Simulation summary

adsorbed C$_{6}$H$_{6}$ on the (110) surface of molybdenum (slab cell with a surface area of 1.75 nm²) was studied in RPBE//rev-vdW-DF2 (remark: not checked against measurements), where its average adsorption energy per adsorbate at a coverage of 0.6 nm⁻² (negative if bound) equals -1.01 eV, its average adsorption energy per adsorbate at a coverage of 1.1 nm⁻² (negative if bound) equals -0.97 eV, its average adsorption energy per adsorbate at a coverage of 1.7 nm⁻² (negative if bound) equals -0.89 eV, its average adsorption energy per adsorbate at a coverage of 2.3 nm⁻² (negative if bound) equals -0.75 eV and its average adsorption energy per adsorbate at a coverage of 2.9 nm⁻² (negative if bound) equals 0.00 eV.

Within RPBE//rev-vdW-DF2, Rh(211) with a 1,5-cyclooctadiene adlayer (1.07 nm² cell, cod: 1,5-cyclooctadiene) (remark: not checked against measurements; a forced packing, past saturation) is found to have an average adsorption energy per adsorbate at a coverage of 3.7 nm⁻² (negative if bound) of 1.30 eV.

NO overlayer on Al$_{3}$Sc(111) with both Al and Sc exposed (slab cell with a surface area of 1.16 nm²) was studied in RPBE//rev-vdW-DF2 (remark: not checked against measurements; at best metastable in rev-vdW-DF2), where its average adsorption energy per adsorbate at a coverage of 6.9 nm⁻² (negative if bound) equals -1.92 eV.

Within r²SCAN+rVV10//rev-vdW-DF2, NO overlayer on NiAl(110) with both Al and Ni exposed (slab cell with a surface area of 0.94 nm²) (remark: not checked against measurements; at best metastable in rev-vdW-DF2) is found to have an average adsorption energy per adsorbate at a coverage of 12.8 nm⁻² (negative if bound) of -1.50 eV.

adsorbed CH$_{3}$ on the (0001) surface of ruthenium (slab cell with a surface area of 1.02 nm²) was studied in rev-vdW-DF2 (remark: at best metastable in rev-vdW-DF2; a forced packing, past saturation), where its average adsorption energy per adsorbate at a coverage of 12.8 nm⁻² (negative if bound) equals -1.34 eV.

NO adlayer/C49-TiSi$_{2}$(021) (Si-terminated, a < c < b) (slab cell with a surface area of 1.36 nm²) was studied in rev-vdW-DF2 (remark: not checked against measurements; the surface itself rearranges; at best metastable in rev-vdW-DF2), where its average adsorption energy per adsorbate at a coverage of 0.7 nm⁻² (negative if bound) equals -2.73 eV, its average adsorption energy per adsorbate at a coverage of 7.4 nm⁻² (negative if bound) equals -2.40 eV and its average adsorption energy per adsorbate at a coverage of 8.8 nm⁻² (negative if bound) equals -2.30 eV.

Within optB88-vdW//rev-vdW-DF2, the CH$_{3}$ adlayer on the Si-terminated CoSi$_{2}$(111) surface (slab cell with a surface area of 1.12 nm²) (remark: not checked against measurements; the surface itself rearranges; at best metastable in rev-vdW-DF2; a forced packing, past saturation; the thin slab's top layer has slid) is found to have an average adsorption energy per adsorbate at a coverage of 11.7 nm⁻² (negative if bound) of -1.63 eV.

Within optB88-vdW//rev-vdW-DF2, NH$_{3}$(ads) on RuSi(110) (CsCl structure type), mixed Ru–Si termination (slab cell with a surface area of 0.97 nm²) (remark: not checked against measurements; at best metastable in rev-vdW-DF2) is found to have an average adsorption energy per adsorbate at a coverage of 7.2 nm⁻² (negative if bound) of -0.48 eV.

Within r²SCAN+rVV10//rev-vdW-DF2, adsorbed AlF on the (211) surface of iridium (slab cell with a surface area of 1.09 nm²) (remark: not checked against measurements) is found to have an average adsorption energy per adsorbate at a coverage of 16.4 nm⁻² (negative if bound) of -4.03 eV.

Within rev-vdW-DF2, CO overlayer on CoAl(110) with both Al and Co exposed (slab cell with a surface area of 0.91 nm²) (remark: not checked against measurements; at best metastable in rev-vdW-DF2; a forced packing, past saturation; lies above a mixture of thinner and denser layers in rev-vdW-DF2) is found to have an average adsorption energy per adsorbate at a coverage of 14.3 nm⁻² (negative if bound) of -1.15 eV.

Within RPBE//rev-vdW-DF2, PF$_{3}$ overlayer on CoSi(100) with both Co and Si exposed (slab cell with a surface area of 1.17 nm²) (remark: not checked against measurements; at best metastable in rev-vdW-DF2; a forced packing, past saturation) is found to have an average adsorption energy per adsorbate at a coverage of 6.0 nm⁻² (negative if bound) of -0.39 eV.

an adlayer of NO on Ni-terminated δ-Ni2Si(100) (axes b < a < c) (1.05 nm² cell) was studied in rev-vdW-DF2 (remark: not checked against measurements; the surface itself rearranges), where its average adsorption energy per adsorbate at a coverage of 11.5 nm⁻² (negative if bound) equals -1.57 eV and its average adsorption energy per adsorbate at a coverage of 13.4 nm⁻² (negative if bound) equals -1.45 eV.

Within rev-vdW-DF2, adsorbed NO on the (110) surface of tungsten (slab cell with a surface area of 1.14 nm²) is found to have an average adsorption energy per adsorbate at a coverage of 7.0 nm⁻² (negative if bound) of -3.62 eV, an average adsorption energy per adsorbate at a coverage of 8.8 nm⁻² (negative if bound) of -3.28 eV, an average adsorption energy per adsorbate at a coverage of 10.5 nm⁻² (negative if bound) of -2.98 eV, an average adsorption energy per adsorbate at a coverage of 14.1 nm⁻² (negative if bound) of -2.62 eV and an average adsorption energy per adsorbate at a coverage of 15.8 nm⁻² (negative if bound) of -2.34 eV.

the CO adlayer on Mo/Si-terminated t-MoSi$_{2}$(110) (slab cell with a surface area of 1.25 nm²) was studied in r²SCAN+rVV10//rev-vdW-DF2 (remark: not checked against measurements; a forced packing, past saturation), where its average adsorption energy per adsorbate at a coverage of 12.0 nm⁻² (negative if bound) equals -1.14 eV, its average adsorption energy per adsorbate at a coverage of 13.6 nm⁻² (negative if bound) equals -0.94 eV and its average adsorption energy per adsorbate at a coverage of 16.8 nm⁻² (negative if bound) equals -0.60 eV.

Within optB88-vdW//rev-vdW-DF2, an adlayer of C6H6 on Al-terminated Al3Ti(110) (1.4 nm² cell) (remark: not checked against measurements; the surface itself rearranges; at best metastable in rev-vdW-DF2; a forced packing, past saturation) is found to have an average adsorption energy per adsorbate at a coverage of 4.3 nm⁻² (negative if bound) of 1.08 eV.

Within rev-vdW-DF2, CO overlayer on NiSi(111) with both Ni and Si exposed (slab cell with a surface area of 1.16 nm²) (remark: not checked against measurements; a forced packing, past saturation) is found to have an average adsorption energy per adsorbate at a coverage of 11.2 nm⁻² (negative if bound) of -0.76 eV.

Within RPBE//rev-vdW-DF2, adsorbed CH$_{3}$ on the Al-terminated (001) surface of θ-CuAl$_{2}$ (slab cell with a surface area of 1.46 nm²) (remark: not checked against measurements; at best metastable in rev-vdW-DF2; may be far too high, as forms that rebuild the surface were set aside) is found to have an average adsorption energy per adsorbate at a coverage of 10.9 nm⁻² (negative if bound) of -1.19 eV.

Within RPBE//rev-vdW-DF2, an adlayer of CO on Al/Rh-terminated RhAl(110) (1.01 nm² cell) (remark: not checked against measurements) is found to have an average adsorption energy per adsorbate at a coverage of 1.0 nm⁻² (negative if bound) of -1.52 eV, an average adsorption energy per adsorbate at a coverage of 4.0 nm⁻² (negative if bound) of -1.49 eV, an average adsorption energy per adsorbate at a coverage of 5.9 nm⁻² (negative if bound) of -1.33 eV, an average adsorption energy per adsorbate at a coverage of 7.9 nm⁻² (negative if bound) of -1.13 eV, an average adsorption energy per adsorbate at a coverage of 9.9 nm⁻² (negative if bound) of -0.84 eV and an average adsorption energy per adsorbate at a coverage of 11.9 nm⁻² (negative if bound) of -0.64 eV.